DFT results

With r2SCAN on HSE06 geometries, we obtain for the (La$_{\mathrm{Al}}$–C$_{\mathrm{Al}}$) defect complex in alpha-Al$_2$O$_3$ [R$\bar{3}$c] (charge -2, spin 1/2, about C1 symmetry, nucleus: O with 1 C at 1.43 Å and 3 Al at 1.89 to 2.07 Å, 1.43 Å from the atom with the most spin) (remark: in a test radical the isotropic part was over 25% off the all-electron value) an isotropic ¹⁷O hyperfine coupling a of -22.5 MHz and an axial ¹⁷O hyperfine coupling b (A∥ = a + 2b) of -9.64 MHz.
With HSE06, we obtain for the (Y$_{\mathrm{Zr}}$–N$_{\mathrm{O}}$) defect complex in ordered Hf$_{0.5}$Zr$_{0.5}$O$_2$ [Pc] (polar orthorhombic phase, Hf and Zr in alternate (001) planes, charge +3, spin 1/2, on the O site with 1 Hf and 2 Zr at a mean 2.11 Å, about C1 symmetry, nucleus: O with 2 Hf at 2.13 to 2.23 Å and 2 Zr at 2.15 to 2.36 Å, 2.54 Å from the atom with the most spin) an isotropic ¹⁷O hyperfine coupling a of -5.27 MHz, an axial ¹⁷O hyperfine coupling b (A∥ = a + 2b) of -3.15 MHz, a quadrupole coupling eQVzz/h of ¹⁷O of -1.22 MHz, a field-gradient asymmetry η of 0.19, a net spin on the atom (in its Voronoi cell) of 0.017 electrons and a net s spin on the atom (in its PAW sphere) of 0.001 electrons.
With DD-PBE0 on HSE06 geometries, we obtain for C on O's site next to La on Zr's site in monoclinic ZrO2 [P21/c] (charge 0, spin 1/2, on the O site with 4 Zr at a mean 2.21 Å, about C1 symmetry, nucleus: O with 4 Zr at 2.13 to 2.39 Å, 2.63 Å from the atom with the most spin) an isotropic ¹⁷O hyperfine coupling a of -10.2 MHz, an axial ¹⁷O hyperfine coupling b (A∥ = a + 2b) of -3.91 MHz, a quadrupole coupling eQVzz/h of ¹⁷O of -1.31 MHz and a net spin on the atom (in its Voronoi cell) of 0.025 electrons.
Calculations on the (Zr$_{\mathrm{Hf}}$–Si$_{\mathrm{Hf}}$) defect complex in monoclinic HfO$_2$ [P2$_1$/c] (charge -1, spin 1/2, about C1 symmetry, nucleus: O with 3 Hf at 2.07 to 2.13 Å, 2.75 Å from the atom with the most spin) with r2SCAN on HSE06 geometries (remark: in a test radical the isotropic part was over 25% off the all-electron value) yield an isotropic ¹⁷O hyperfine coupling a of -49.7 MHz and an axial ¹⁷O hyperfine coupling b (A∥ = a + 2b) of -4.83 MHz.
Calculations on Ca on Ga's site next to a vacancy of O in beta-Ga2O3 [C2/m] (charge 0, spin 1/2, on the O site with 3 Ga at a mean 1.91 Å and the Ga site with 6 O at a mean 2.00 Å, about C1 symmetry, nucleus: O with 3 Ga at 1.83 to 1.95 Å, 1.83 Å from the atom with the most spin) with PBEsol on HSE06 geometries (remark: this charge is never the stable one) yield an isotropic ¹⁷O hyperfine coupling a of -45.7 MHz, an axial ¹⁷O hyperfine coupling b (A∥ = a + 2b) of -10.1 MHz, a quadrupole coupling eQVzz/h of ¹⁷O of 6.59 MHz and a net spin on the atom (in its Voronoi cell) of 0.065 electrons.
With DD-PBE0 on HSE06 geometries, we obtain for N on O's site next to interstitial H in MgO [Fm-3m] (charge +1, spin 1/2, about Cs symmetry, nucleus: O with 6 Mg at 2.05 to 2.12 Å, 3.0 Å from the atom with the most spin, mean of 2 alike) an isotropic ¹⁷O hyperfine coupling a of -0.57 MHz, an axial ¹⁷O hyperfine coupling b (A∥ = a + 2b) of -1.88 MHz, a quadrupole coupling eQVzz/h of ¹⁷O of -0.23 MHz and a net spin on the atom (in its Voronoi cell) of 0.008 electrons.
With r2SCAN on HSE06 geometries, we obtain for the (Vac$_{\mathrm{Y}}$–N$_{\mathrm{O}}$) defect complex in cubic Y$_2$O$_3$ [Ia$\bar{3}$] (charge 0, spin 1, on the Y site with 6 O at a mean 2.28 Å, about C1 symmetry, nucleus: O with 4 Y at 2.29 to 2.31 Å, 3.06 Å from the atom with the most spin) (remark: in a test radical the isotropic part was over 25% off the all-electron value) an isotropic ¹⁷O hyperfine coupling a of -2.39 MHz and an axial ¹⁷O hyperfine coupling b (A∥ = a + 2b) of -1.50 MHz.